1. BaZnInPb₂ intermetallic (space group I4mm, tetragonal): r2SCAN meta-GGA shear modulus 13 GPa, Young's modulus 36 GPa
2. cesium silver selenide CsAgSe₄ (space group P2₁2₁2₁, orthorhombic), (001)-oriented surface: r²SCAN+rVV10 surface energy 0.23 J/m²
3. Fe₅Pd₇ intermetallic (space group P4/mmm, tetragonal): GGA-PBEsol density 10.51 g/cm³, energy above competing phases 26 meV/atom, states at Fermi level 0.62 per eV per atom
4. B1 magnesium selenide: derived from r²SCAN, and from the RPA on the lowest face (on RPBE's orbitals, with r²SCAN's relaxation) Griffith toughness by the RPA 0.328 MPa √m
5. palladium germanide Pd₅Ge (space group C2/m, monoclinic), (203̄)-oriented surface: RPBE work function 4.72 eV
6. Cu1 Dy1 O1 Se1 (space group P4/nmm, tetragonal): r2SCAN meta-GGA shear modulus 41 GPa, Young's modulus 108 GPa
7. C1 N2 Zr6 (space group C2/m, monoclinic): r2SCAN meta-GGA volume 16.8 Å³ per atom
8. PrSn3 (space group Pm-3m), (111) surface: r²SCAN+rVV10 surface energy 0.66 J/m²
9. copper zinc aluminum sulfide CuZn₂AlS₄ (space group I4̄2m, tetragonal), (001)-oriented surface: r²SCAN+rVV10 surface energy 0.92 J/m²
10. Ge1 In2 Se1 (110) surface (space group I4̄2d, tetragonal): r²SCAN+rVV10 ionization potential 4.98 eV
11. high-temperature clinoenstatite (magnesium metasilicate) (space group C2/c, monoclinic): TASK calculated excess of the least direct gap over the band gap in TASK 0.15 eV
12. CaTi₂Ir₂ intermetallic (space group I4/mmm, tetragonal): r2SCAN meta-GGA elongation of the equilibrium shape 1, flatness of the equilibrium shape 1.25, share of the equilibrium shape on its main form of face 32 %, mean surface energy of the equilibrium shape 1.687 J/m², formation energy of a 5 nm particle -0.534 eV per atom, sphericity of the equilibrium shape 0.95